Calculated properties

the gas-phase reaction AgCl(vtms) → AgCl + SiMe3(vinyl) (vtms: vinyltrimethylsilane) was studied in PBE0-D3(BJ), where its min. d(Ag-C) to the dissociating ligand, reactant structure equals 2.252 Å, its d_max(Ag-C) to the leaving ligand in the reactant equals 2.255 Å, its total Wiberg-Mayer bond index to the leaving ligand equals 0.49, its Bader fragment charge of the leaving ligand before dissociation equals 0.14 e and its electronic bond dissociation energy without fragment relaxation equals 142 kJ mol⁻¹. Within PBE0-D3(BJ), the gas-phase reaction Ag(allyl) → Ag + allyl is found to have a min. d(Ag-C) to the dissociating ligand, reactant structure of 2.126 Å, a d_max(Ag-C) to the leaving ligand in the reactant of 3.891 Å, a total Wiberg-Mayer bond index to the leaving ligand of 0.96, an inverse compliance constant of the breaking bond of 138 N/m, a Bader fragment charge of the leaving ligand before dissociation of -0.21 e and an electronic bond dissociation energy without fragment relaxation of 162 kJ mol⁻¹.